Computed values

At the r²SCAN+rVV10 level, AuNbI6 (space group Cc) shows a volume of 37.0 Å3/atom.
According to HSE06, monoclinic Al(CO$_3$)(OH)·H$_2$O (space group #7) has a volume of 8.8 Å3/atom.